Q: What does HSE06 on r²SCAN geometries give for a Zn atom (neighbours O at 1.85, 1.96, 1.99 and 2.04 Å; nearest metal In at 3.08 Å; 3.91 Å from the defect) at interstitial H (charge 0; as H on metal; nearest metals Zn at 1.7 Å, Zn at 1.7 Å, Ga at 3.0 Å, Zn at 3.3 Å and In at 3.4 Å) in underdense amorphous InGaZnO₄ of density 5.53 g/cm³ (remark: a learned potential made the glass; the structure isn't a minimum in HSE06; this form is never the stable one in HSE06)?
A: The s-orbital spin population in the atom's PAW sphere is 0.003 electrons, the α minus β p-electron population in the atom's PAW sphere is 0.005 electrons and the d component of the site-projected spin magnetisation (PAW sphere) is 0.007 electrons.